a free-standing (001) film of 6 cation layers cut from antipolar orthorhombic (Pbca) HfO2 (indexed on a 10.0 × 5.2 × 5.0 Å cell, with 5 H2O taken up on each face per 52 Å² cell) was studied in LDA on r2SCAN+rVV10 geometries (remark: not checked against measurements; some molecules are loosely bound and turn easily; sensitive to the arrangement of H), where its magnitude of the difference between its faces' vacuum levels equals 0.01 eV.
an antipolar o-Hf₀.₅Zr₀.₅O₂ (001) film (Pbca, freestanding, 6 cation layers thick) (cations ordered in alternating Hf and Zr planes, 2 H₂O added to each face of the 53 Å² surface cell, Miller indices for a 10.0 × 5.2 × 5.1 Å cell) was studied in r2SCAN on r2SCAN+rVV10 geometries (remark: not checked against measurements; sensitive to the arrangement of H), where its magnitude of the difference between its faces' vacuum levels equals 0.00 eV.
Within PBEsol on r2SCAN+rVV10 geometries, an antipolar o-ZrO₂ (100) film (Pbca, freestanding, 6 cation layers thick) (reference cell for hkl: 10.1 × 5.3 × 5.1 Å, adsorbate loading per face: 1 NH₃ per 27 Å²) (remark: not checked against measurements; sensitive to the arrangement of H) is found to have a magnitude of the difference between its faces' vacuum levels of 0.01 eV.
a freestanding anatase (I41/amd) TiO₂ (100) slab with 8 cation layers ((2×1) surface cell of 72 Å², 7 HF adsorbed per side) was studied in LDA on r2SCAN+rVV10 geometries (remark: not checked against measurements; some molecules are loosely bound and turn easily; sensitive to the arrangement of H), where its magnitude of the difference between its faces' vacuum levels equals 0.00 eV.